{"formula": "InGaAl2Sb4", "sg": "Cm", "xc": "LAK", "remark": "doubtful: it includes the strain energy of another functional's geometry", "formation enthalpy [eV atom⁻¹]": -0.25}
{"formula": "As1 B4 N2 P1", "sg": "#156", "xc": "PBEsol", "formation enthalpy [eV atom⁻¹]": -0.11}
{"formula": "B2 Ga2 In1 P5", "sg": "#160", "xc": "SCAN+rVV10", "formation enthalpy [eV atom⁻¹]": -0.11}
{"formula": "Au1 Ir2 Mg6", "sg": "#164", "xc": "HSE06", "formation enthalpy [eV atom⁻¹]": -0.36}
{"formula": "LaHO2", "sg": "P21/m", "xc": "PBEsol", "formation enthalpy [eV atom⁻¹]": -2.64}
{"formula": "Hf2 O1 S5 Zn2", "sg": "#1", "xc": "MACE-MPA-0 (machine-learned potential)", "formation enthalpy [eV atom⁻¹]": -1.38}
{"formula": "Be1 Te2 Zn1", "sg": "#156", "xc": "optPBE-vdW", "formation enthalpy [eV atom⁻¹]": -0.40}
{"formula": "Rh3 Ru1", "sg": "#65", "xc": "PET-MAD-S 1.6 (machine-learned potential)", "formation enthalpy [eV atom⁻¹]": 0.05}
{"formula": "Sb2S2Te", "sg": "C2/m", "xc": "PET-OMat-S (machine-learned potential)", "remark": "doubtful: it includes the strain energy of another functional's geometry", "formation enthalpy [eV atom⁻¹]": -0.12}
{"formula": "Pb2CdSn2S5", "sg": "R-3m", "xc": "HSE06", "remark": "doubtful: it includes the strain energy of another functional's geometry", "formation enthalpy [eV atom⁻¹]": -0.48}
{"formula": "Ag2 Cl6 Ge1 Pb1", "sg": "#146", "xc": "MACE-MPA-0 (machine-learned potential)", "formation enthalpy [eV atom⁻¹]": -0.88}
{"formula": "Li1 Na2 Nb1 S4", "sg": "#111", "xc": "r2SCAN", "formation enthalpy [eV atom⁻¹]": -1.29}
{"formula": "ordered LaIn0.5Ga0.5O3", "sg": "#148", "xc": "LDA", "formation enthalpy [eV atom⁻¹]": -2.90}
{"formula": "Bi1 Te1 Yb2", "sg": "#166", "xc": "HSE06", "formation enthalpy [eV atom⁻¹]": -1.21}
{"formula": "Ni2 Ti3 Zn3", "sg": "#189", "xc": "PBEsol", "formation enthalpy [eV atom⁻¹]": -0.32}
{"formula": "ordered In0.5Al0.5BP2", "sg": "#25", "xc": "r2SCAN+D3(BJ)", "remark": "doubtful: it includes the strain energy of another functional's geometry", "formation enthalpy [eV atom⁻¹]": -0.18}
{"formula": "Ga4PAs2Sb", "sg": "P-4m2", "xc": "PBEsol", "formation enthalpy [eV atom⁻¹]": -0.26}
{"formula": "In2AlGaTe4", "sg": "Cm", "xc": "PET-OMat-S (machine-learned potential)", "formation enthalpy [eV atom⁻¹]": -0.33}
{"formula": "Mo1 Pt1 Ru1 Ti1", "sg": "#47", "xc": "r2SCAN", "formation enthalpy [eV atom⁻¹]": -0.43}
{"formula": "Hf3 N1 Ta1", "sg": "#221", "xc": "HSE06", "formation enthalpy [eV atom⁻¹]": -0.72}
{"formula": "ordered Zr0.5Hf0.5O2", "sg": "#88", "xc": "LDA", "formation enthalpy [eV atom⁻¹]": -3.87}
{"formula": "Cs1 S2 V1", "sg": "#15", "xc": "PBEsol", "formation enthalpy [eV atom⁻¹]": -1.15}
{"formula": "ordered PbS0.2Se0.6Te0.2", "sg": "#107", "xc": "revTPSS", "remark": "doubtful: it includes the strain energy of another functional's geometry", "formation enthalpy [eV atom⁻¹]": -0.49}
{"formula": "C1 Hf2 Zr2", "sg": "#164", "xc": "r2SCAN+D3(BJ)", "formation enthalpy [eV atom⁻¹]": -0.47}